Computed values

clean Mo(110) vs. amorphous SiO2 with 4.1 OH/nm², initial uptake of bis(ethylbenzene)molybdenum with no inhibitor, p_precursor = 10 Pa; transition-state theory on optB88-vdW//r2SCAN+rVV10 (no better than guessing on published processes) (remark: r2SCAN+rVV10 missed its lab check on sticking probabilities; first steps on ideal surfaces, not a film's selectivity; one patch of a glass that a learned potential made; the limits are for a further step that takes 1 s or no time; the slab has a lower form; this approach missed its lab check on selectivity; uptake on Mo(110) may be too high; uptake on SiO2 is rough); lower bound on log10 of the ratio of uptake rates, Mo(110) to SiO2, at 150 °C: 0.0; lower bound on log10 of the ratio of uptake rates, Mo(110) to SiO2, at 250 °C: 2.0; lower bound on log10 of the ratio of uptake rates, Mo(110) to SiO2, at 350 °C: 2.6; upper bound of log_10(r_Mo(110)/r_SiO2), r = uptake rate, at 150 °C: 3.2; upper bound of log_10(r_Mo(110)/r_SiO2), r = uptake rate, at 250 °C: 6.3; upper bound of log_10(r_Mo(110)/r_SiO2), r = uptake rate, at 350 °C: 8.4